Calculated properties

- lead dioxide (PbO<sub>2</sub>) [I4<sub>1</sub>/amd]: HSE (remark: doubtful) computed band gap 0.79 eV [observed: PbO2 (β, P42/mnm): optical gap 1.7 eV]
- MgSiO3 [R32], at 4 GPa: GW (G0W0 from r2SCAN) computed band gap 8.57 eV [observed: MgSiO3 (enstatite, Pbca) at ambient pressure: band gap 8.8 eV (300 K, normal-incidence specular reflectance)]